DFT results

[LDA] hexagonal SrEuTl4 (space group P-6m2, hexagonal), 1 + 1 superlattice (remark: doubtful): density of states within about 0.4 eV of the Fermi level = 0.800 states/eV per atom, spin polarisation near the Fermi level = 59.69 %
[PBEsol] TiMoC (space group P3m1): density of states within about 0.4 eV of the Fermi level = 0.613 states/eV per atom
[revPBE] Pb4GeCSn2 (space group P3m1), 1 + 1 superlattice: density of states within about 0.4 eV of the Fermi level = 0.432 states/eV per atom
[PBE] Ta2Ti2Si3Ge (space group Pmm2), 2 + 2 superlattice: density of states within about 0.4 eV of the Fermi level = 0.497 states/eV per atom
[r2SCAN] hexagonal TiMoN2 (space group P-6m2, hexagonal): density of states within about 0.4 eV of the Fermi level = 0.465 states/eV per atom
[PBE] orthorhombic Ag2PdSn (space group Pmn21, orthorhombic): density of states within about 0.4 eV of the Fermi level = 0.348 states/eV per atom
[PBE+D3] tetragonal Mg2CdAsP (space group P-4m2, tetragonal), 2 + 2 superlattice: density of states within about 0.4 eV of the Fermi level = 0.138 states/eV per atom
[PBE] rhombohedral TaMoW6 (space group R-3m, rhombohedral), 1 + 1 superlattice: density of states within about 0.4 eV of the Fermi level = 0.444 states/eV per atom, shear modulus (Hill average) = 141.1 GPa, Young's modulus (Hill average) = 363.4 GPa, elastic constant C11 = 468.7 GPa, elastic constant C12 = 189.0 GPa, elastic constant C13 = 197.8 GPa
[PBE] tetragonal Mn6Hg2CN (space group P4/mmm, tetragonal): density of states within about 0.4 eV of the Fermi level = 0.719 states/eV per atom, spin polarisation near the Fermi level = -27.56 %
[LDA] cubic Ta2MoCo (space group Fm-3m, cubic): density of states within about 0.4 eV of the Fermi level = 0.836 states/eV per atom, spin polarisation near the Fermi level = 14.16 %, largest spin moment on one atom = 0.673 μB
[PBE] tetragonal ZrHfCN (space group P4/mmm, tetragonal): density of states within about 0.4 eV of the Fermi level = 0.237 states/eV per atom
[LDA (VWN)] Zr2CSe MAX phase: density of states within about 0.4 eV of the Fermi level = 0.244 states/eV per atom
[AM05] Fe2CoNiB4 (space group Pm), 1 + 1 superlattice: density of states within about 0.4 eV of the Fermi level = 0.591 states/eV per atom, largest spin moment on one atom = 0.834 μB
[PBE] TiSiGe2 (space group P-4m2), 3 + 3 superlattice: density of states within about 0.4 eV of the Fermi level = 0.428 states/eV per atom
[PBE] TiNbSiGe (space group Pmm2): density of states within about 0.4 eV of the Fermi level = 0.594 states/eV per atom
[r2SCAN] MnP-type platinum silicide: density of states within about 0.4 eV of the Fermi level = 0.219 states/eV per atom
[PBEsol] TaNbPSbS2 (space group Cm), 1 + 1 superlattice (remark: doubtful: the average over energy may be far from the value at the Fermi level itself, and can even change the other way): density of states within about 0.4 eV of the Fermi level = 0.405 states/eV per atom
[PBE] orthorhombic FeCoNi (space group Pmc21, orthorhombic), 2 + 2 superlattice: density of states within about 0.4 eV of the Fermi level = 1.135 states/eV per atom, spin polarisation near the Fermi level = -50.72 %, largest spin moment on one atom = 2.452 μB
[PBEsol] HfZrCo4 (space group F-43m), 1 + 1 superlattice: density of states within about 0.4 eV of the Fermi level = 1.278 states/eV per atom
[revPBE] rutile VO2 (space group P42/mnm): density of states within about 0.4 eV of the Fermi level = 0.514 states/eV per atom, spin polarisation near the Fermi level = 83.70 %, largest spin moment on one atom = 0.829 μB
[PBE] orthorhombic MnFeCoNi (space group Pmmm, orthorhombic), 2 + 2 superlattice: density of states within about 0.4 eV of the Fermi level = 1.187 states/eV per atom, spin polarisation near the Fermi level = -20.32 %, largest spin moment on one atom = 2.908 μB
[TPSS] SnSb (space group P6/mmm), 2 + 2 superlattice: density of states within about 0.4 eV of the Fermi level = 0.559 states/eV per atom
[PBEsol] Mn6AgZnCN (space group P4mm), 1 + 1 superlattice: density of states within about 0.4 eV of the Fermi level = 0.873 states/eV per atom, spin polarisation near the Fermi level = -9.99 %, largest spin moment on one atom = 3.073 μB
[PW91] hexagonal In2MnAlO6 (space group P-6m2, hexagonal), 1 + 1 superlattice: density of states within about 0.4 eV of the Fermi level = 0.085 states/eV per atom, spin polarisation near the Fermi level = 18.16 %, largest spin moment on one atom = 3.704 μB